{"formula": "m-HfO2", "case": "W_Hf–Y_Hf pair, charge -1, spin 1, about C1 symmetry, nucleus: O with 2 Hf at 2.04 to 2.10 Å and 1 W at 2.07 Å, 2.07 Å from the atom with the most spin", "xc": "DD-PBE0 on HSE06 geometries", "isotropic ¹⁷O HFCC [MHz]": 2.34, "¹⁷O anisotropic HFCC A_aniso (A∥ = A_iso + 2A_aniso) [MHz]": -2.80, "¹⁷O NQCC [MHz]": -2.92, "spin-up minus spin-down electron count in the atom's Voronoi cell [electrons]": 0.082}